Computed values

Within r²SCAN+rVV10, Fm-3m LaSb(100) on Pbam Ca2SnO4(101) is found to have a shortest film–substrate distance of 2.28 angstrom and an interface dipole potential step ΔV of 1.26 eV. Fm-3m Co2FeSi(110) on Fd-3m CoAl2O4(110) was studied in r²SCAN+rVV10 (remark: this method failed a lab check: work of separation), where its work of separation W_sep equals 1.58 J m-2. FeAl₃Si₂ (001) (Pbcn) deposited on BaNb₄O₆ (001) (P4/mmm) was studied in r²SCAN+rVV10, where its work of separation W_sep equals 2.27 J m-2, its shortest film–substrate distance equals 1.77 angstrom and its Φ(FeAl₃Si₂) − Φ(BaNb₄O₆) equals 3.57 eV. P63/mmc Co(10-11) on Pbcn V2C(010) was studied in r²SCAN+rVV10, where its work of separation W_sep equals 4.57 J m-2, its shortest film–substrate distance equals 1.90 angstrom and its Φ(Co) − Φ(V₂C) equals 1.13 eV.